DFT results

Calculations on LuCuSe2 (#166) with rev-vdW-DF2 (remark: without LO-TO splitting) yield a highest zone-center phonon frequency of 301 cm⁻¹.

With SG4, we obtain for cubic zirconium(IV) carbide (+2% uniaxial strain along [111], other dimensions held) (remark: without LO-TO splitting) a highest zone-center phonon frequency of 440 cm⁻¹. Measurements on unstrained ZrC (Fm-3m) find a zone-centre TO phonon of 13 THz (zone-centre optical mode, TO and LO not distinguished).

Calculations on LaCuAs (#194) with HISS (remark: without LO-TO splitting) yield a highest zone-center phonon frequency of 236 cm⁻¹.

With r2SCAN, we obtain for Cd4SSe2Te (#115) (remark: without LO-TO splitting) a highest zone-center phonon frequency of 249 cm⁻¹.

Calculations on NbPt2 (P6/mmm) (at 12 GPa) with PBEsol (remark: without LO-TO splitting) yield a highest zone-center phonon frequency of 209 cm⁻¹.

Calculations on BSH (P21/m) (on the lattice of BSF) with rev-vdW-DF2 (remark: without LO-TO splitting) yield a highest zone-center phonon frequency of 2578 cm⁻¹.

With PET-MAD-S 1.6 (machine-learned potential), we obtain for KAg2AlF6 (#225) (remark: without LO-TO splitting) a highest zone-center phonon frequency of 625 cm⁻¹.

Calculations on Ag2CdGeTe4 (#82) with r2SCAN (remark: without LO-TO splitting) yield a highest zone-center phonon frequency of 211 cm⁻¹.

Calculations on ScIr2Ga (#225) (-2% biaxial strain in the (110) plane) with r2SCAN (remark: without LO-TO splitting) yield a highest zone-center phonon frequency of 312 cm⁻¹.

With PBEsol, we obtain for YZnNiSn2 (#119) (remark: without LO-TO splitting) a highest zone-center phonon frequency of 214 cm⁻¹.

With HISS, we obtain for blue gold (AuIn2) (-1.6% uniaxial strain along [111]) (remark: without LO-TO splitting) a highest zone-center phonon frequency of 129 cm⁻¹.

With r2SCAN, we obtain for thallium lead triiodide (#148) (remark: without LO-TO splitting) a highest zone-center phonon frequency of 94 cm⁻¹.

With HSE06, we obtain for Y2Sc3AgSe8 (R3m) (remark: without LO-TO splitting) a highest zone-center phonon frequency of 282 cm⁻¹.

Calculations on MoAu5 (#65) with SevenNet-0 (machine-learned potential) (remark: not the ground state; without LO-TO splitting) yield a highest zone-center phonon frequency of 126 cm⁻¹.

Calculations on Ti5NbN6 (P-3m1) with PBEsol (remark: without LO-TO splitting) yield a highest zone-center phonon frequency of 599 cm⁻¹.

Calculations on tungstia (#113) (+0.75% biaxial strain in the (001) plane) with MACE-MPA-0 (machine-learned potential) (remark: doubtful; without LO-TO splitting) yield a highest zone-center phonon frequency of 966 cm⁻¹.

Calculations on NiPt (P4/mmm) (on the lattice of RuPt) with HSE06 (remark: without LO-TO splitting) yield a highest zone-center phonon frequency of 189 cm⁻¹.

With CHGNet 0.3.0 (machine-learned potential), we obtain for arsenopyrite-type iridium dinitride (-1.2% biaxial strain in the (010) plane) (remark: doubtful; without LO-TO splitting) a highest zone-center phonon frequency of 768 cm⁻¹.

Calculations on ZnP2 (Pna21) with HSE06 (remark: without LO-TO splitting) yield a highest zone-center phonon frequency of 488 cm⁻¹.

With PBEsol, we obtain for ordered Ir3Si0.5Ge0.5 (#121) (+2.25% uniaxial strain along [001]) (remark: without LO-TO splitting) a highest zone-center phonon frequency of 389 cm⁻¹.

With r2SCAN, we obtain for Ti6HfV2In3 (Cmmm) (remark: without LO-TO splitting) a highest zone-center phonon frequency of 262 cm⁻¹.

Calculations on ScPS (P4/nmm) with PBEsol (remark: without LO-TO splitting) yield a highest zone-center phonon frequency of 328 cm⁻¹.

With PBEsol, we obtain for Na2HgSiS3Te (#8) (on the lattice of Ag2HgSiS3Te) (remark: without LO-TO splitting) a highest zone-center phonon frequency of 547 cm⁻¹.

Calculations on Ca2Au2AsP (P3m1) (+5.4% shear strain between [0001] and [11-20]) with r2SCAN (remark: without LO-TO splitting) yield a highest zone-center phonon frequency of 227 cm⁻¹.